Simulation summary

r2SCAN+SOC run on InAlSe2 (space group C2/c) finished: SOC-induced valence-band spin splitting = 0.00 meV, valence-band spin-splitting strength α_v = 0.00 eV Å, spin-splitting energy ΔE (CB) = 0.00 meV, spin-splitting strength α in the conduction band = 0.00 eV Å
r2SCAN+SOC run on SrHf4N6 (space group Cmcm, no. 63) finished: SOC-induced valence-band spin splitting = 0.00 meV, valence-band spin-splitting strength α_v = 0.00 eV Å, spin-splitting energy ΔE (CB) = 0.00 meV, spin-splitting strength α in the conduction band = 0.00 eV Å
r2SCAN+SOC run on Ba2Pb(AsO4)2 (space group R-3m) finished: SOC-induced valence-band spin splitting = 0.00 meV, valence-band spin-splitting strength α_v = 0.00 eV Å, spin-splitting energy ΔE (CB) = 0.00 meV, spin-splitting strength α in the conduction band = 0.00 eV Å
r2SCAN+SOC run on Na2LiB5P2O14 (space group P21/m, no. 11) finished: SOC-induced valence-band spin splitting = 0.00 meV, valence-band spin-splitting strength α_v = 0.00 eV Å, spin-splitting energy ΔE (CB) = 0.00 meV, spin-splitting strength α in the conduction band = 0.00 eV Å
r2SCAN+SOC run on LiAg2PaS4 (space group P2/m) finished: SOC-induced valence-band spin splitting = 0.00 meV, valence-band spin-splitting strength α_v = 0.00 eV Å, spin-splitting energy ΔE (CB) = 0.00 meV, spin-splitting strength α in the conduction band = 0.00 eV Å
r2SCAN+SOC run on C10H13NO2S (space group P-1, no. 2) finished: SOC-induced valence-band spin splitting = 0.00 meV, valence-band spin-splitting strength α_v = 0.00 eV Å, spin-splitting energy ΔE (CB) = 0.00 meV, spin-splitting strength α in the conduction band = 0.00 eV Å
r2SCAN+SOC run on Pb12Ta9O20F29 (space group I4/m, no. 87) finished: SOC-induced valence-band spin splitting = 0.00 meV, valence-band spin-splitting strength α_v = 0.00 eV Å, spin-splitting energy ΔE (CB) = 0.00 meV, spin-splitting strength α in the conduction band = 0.00 eV Å
r2SCAN+SOC run on TlBCl4 (space group P-421c, no. 114) finished: SOC-induced valence-band spin splitting = 11 meV, spin-splitting energy ΔE (CB) = 150 meV
r2SCAN+SOC run on In(IO3)2(OH)·H2O (space group P-1, no. 2) finished: SOC-induced valence-band spin splitting = 0.00 meV, valence-band spin-splitting strength α_v = 0.00 eV Å, spin-splitting energy ΔE (CB) = 0.00 meV, spin-splitting strength α in the conduction band = 0.00 eV Å
r2SCAN+SOC run on Pb2MgO2Cl2 (space group C2/m, no. 12) finished: SOC-induced valence-band spin splitting = 0.00 meV, valence-band spin-splitting strength α_v = 0.00 eV Å, spin-splitting energy ΔE (CB) = 0.00 meV, spin-splitting strength α in the conduction band = 0.00 eV Å
r2SCAN+SOC run on CaAu2GeS4 (space group I222, no. 23) finished: SOC-induced valence-band spin splitting = 10 meV, valence-band spin-splitting strength α_v = 0.22 eV Å, spin-splitting energy ΔE (CB) = 6 meV, spin-splitting strength α in the conduction band = 0.29 eV Å
r2SCAN+SOC run on SnSi(PO4)2 (space group C2/m, no. 12) finished: SOC-induced valence-band spin splitting = 0.00 meV, valence-band spin-splitting strength α_v = 0.00 eV Å, spin-splitting energy ΔE (CB) = 0.00 meV, spin-splitting strength α in the conduction band = 0.00 eV Å
r2SCAN+SOC run on C25H30Cl2FeN6O8 (space group P1, no. 1) finished: SOC-induced valence-band spin splitting = 3 meV, spin-splitting energy ΔE (CB) = 0.00 meV
r2SCAN+SOC run on MgH2P2O7 (space group C2/c, no. 15) finished: SOC-induced valence-band spin splitting = 0.00 meV, valence-band spin-splitting strength α_v = 0.00 eV Å, spin-splitting energy ΔE (CB) = 0.00 meV, spin-splitting strength α in the conduction band = 0.00 eV Å
r2SCAN+SOC run on K2SbCl3F2 (space group P212121, no. 19) finished: SOC-induced valence-band spin splitting = 10 meV, spin-splitting energy ΔE (CB) = 31 meV, spin-splitting strength α in the conduction band = 0.24 eV Å
r2SCAN+SOC run on gamma-dicalcium silicate (space group Pnma, no. 62) finished: SOC-induced valence-band spin splitting = 0.00 meV, valence-band spin-splitting strength α_v = 0.00 eV Å, spin-splitting energy ΔE (CB) = 0.00 meV, spin-splitting strength α in the conduction band = 0.00 eV Å
r2SCAN+SOC run on B17H17S2 (space group P-1) finished: SOC-induced valence-band spin splitting = 0.00 meV, valence-band spin-splitting strength α_v = 0.00 eV Å, spin-splitting energy ΔE (CB) = 0.00 meV, spin-splitting strength α in the conduction band = 0.00 eV Å
r2SCAN+SOC run on C16H13FO2S (space group P-1, no. 2) finished: SOC-induced valence-band spin splitting = 0.00 meV, valence-band spin-splitting strength α_v = 0.00 eV Å, spin-splitting energy ΔE (CB) = 0.00 meV, spin-splitting strength α in the conduction band = 0.00 eV Å
r2SCAN+SOC run on SrCaZnN2 (space group I4mm, no. 107) finished: SOC-induced valence-band spin splitting = 0.00 meV, spin-splitting energy ΔE (CB) = 0.00 meV
r2SCAN+SOC run on langbeinite-type Cs2Mg2W3O12 finished: SOC-induced valence-band spin splitting = 8 meV, spin-splitting energy ΔE (CB) = 0.00 meV
r2SCAN+SOC run on K2AsHF6 (space group P1) finished: SOC-induced valence-band spin splitting = 0.00 meV, spin-splitting energy ΔE (CB) = 11 meV, spin-splitting strength α in the conduction band = 0.13 eV Å
r2SCAN+SOC run on Cs2V2O6·H2O (space group Pbcm) finished: SOC-induced valence-band spin splitting = 0.00 meV, valence-band spin-splitting strength α_v = 0.00 eV Å, spin-splitting energy ΔE (CB) = 0.00 meV, spin-splitting strength α in the conduction band = 0.00 eV Å
r2SCAN+SOC run on HfHTeCl (space group R3m, no. 160) finished: SOC-induced valence-band spin splitting = 370 meV, spin-splitting energy ΔE (CB) = 72 meV
r2SCAN+SOC run on Cs6K3GaSb4 (space group P63/mmc, no. 194) finished: SOC-induced valence-band spin splitting = 0.00 meV, valence-band spin-splitting strength α_v = 0.00 eV Å, spin-splitting energy ΔE (CB) = 0.00 meV, spin-splitting strength α in the conduction band = 0.00 eV Å
r2SCAN+SOC run on K3ICl2 (space group P-3m1, no. 164) finished: SOC-induced valence-band spin splitting = 0.00 meV, valence-band spin-splitting strength α_v = 0.00 eV Å, spin-splitting energy ΔE (CB) = 0.00 meV, spin-splitting strength α in the conduction band = 0.00 eV Å
r2SCAN+SOC run on NaNbCl6 (space group P21/c) finished: SOC-induced valence-band spin splitting = 0.00 meV, valence-band spin-splitting strength α_v = 0.00 eV Å, spin-splitting energy ΔE (CB) = 0.00 meV, spin-splitting strength α in the conduction band = 0.00 eV Å
r2SCAN+SOC run on YAB (YAB) (space group R32, no. 155) finished: SOC-induced valence-band spin splitting = 0.00 meV, spin-splitting energy ΔE (CB) = 0.00 meV
r2SCAN+SOC run on La(OH)2Cl (space group Pnma, no. 62) finished: SOC-induced valence-band spin splitting = 0.00 meV, valence-band spin-splitting strength α_v = 0.00 eV Å, spin-splitting energy ΔE (CB) = 0.00 meV, spin-splitting strength α in the conduction band = 0.00 eV Å
r2SCAN+SOC run on C8H4N2 (space group P21/c) finished: SOC-induced valence-band spin splitting = 0.00 meV, valence-band spin-splitting strength α_v = 0.00 eV Å, spin-splitting energy ΔE (CB) = 0.00 meV, spin-splitting strength α in the conduction band = 0.00 eV Å
r2SCAN+SOC run on Na2YGaCl6 (space group R3, no. 146) finished: SOC-induced valence-band spin splitting = 0.00 meV, spin-splitting energy ΔE (CB) = 33 meV
r2SCAN+SOC run on SrMg2Br6 (space group P-31m, no. 162) finished: SOC-induced valence-band spin splitting = 0.00 meV, valence-band spin-splitting strength α_v = 0.00 eV Å, spin-splitting energy ΔE (CB) = 0.00 meV, spin-splitting strength α in the conduction band = 0.00 eV Å
r2SCAN+SOC run on ScInSnCl6 (space group P312, no. 149) finished: SOC-induced valence-band spin splitting = 5 meV, valence-band spin-splitting strength α_v = 0.06 eV Å, spin-splitting energy ΔE (CB) = 16 meV